DFT results

[HSE06] orthorhombic CuO2Sr, Cu-site Sb, 1 in every 8 substituted (remark: doubtful: it includes the strain energy of another functional's geometry): substitution energy E_sub = -0.6 eV
[HSE06] Fe4Mn3 in R3, Fe-site Ru (site 2 of 2), 1 in every 20 substituted (remark: doubtful: it includes the strain energy of another functional's geometry): substitution energy E_sub = -11.9 eV
[HSE06] Heusler GeLiNi2, Ni-site Pt, 1 in every 16 substituted: substitution energy E_sub = -0.6 eV
[HSE06] AgAtCa2O6 in R3, At-site Se, 1 in every 4 substituted (remark: doubtful: it includes the strain energy of another functional's geometry): substitution energy E_sub = 0.2 eV
[r2SCAN] GaAl3B2As6 in P3m1, Sn substituting for As (site 6 of 6), 1 in 18: substitution energy E_sub = 2.2 eV
[PBEsol] O2Si in C2/c, Si-site Nb (site 1 of 2), 1 in every 18 substituted: substitution energy E_sub = 2.8 eV
[HSE06] Y3Ni6Al2 in Im-3m, Hf substituting for Y, 1 in 12: substitution energy E_sub = 0.2 eV
[LDA] Hg5MgSeTe5 in P1, Te-site P (site 2 of 5), 1 in every 15 substituted (remark: doubtful: it includes the strain energy of another functional's geometry): substitution energy E_sub = 0.9 eV
[r2SCAN] As4BeMgSi2 in I-4, Si-site Sn (site 2 of 2), 1 in every 16 substituted: substitution energy E_sub = 0.0 eV
[r2SCAN] Cl6HgK2Mn in P-1, Cl-site I (site 2 of 3), 1 in every 18 substituted (remark: not the ground state): substitution energy E_sub = 0.8 eV
[PET-OMAD-S (machine-learned potential)] cubic perovskite BaMoO3 in Pm-3m, Ba-site Cs, 1 in every 8 substituted: substitution energy E_sub = 2.5 eV
[PBEsol] Au2SbSn2 in Cmc21, Sn-site Si (next to 3 Au and 1 Sb), 1 in every 12 substituted: substitution energy E_sub = 0.4 eV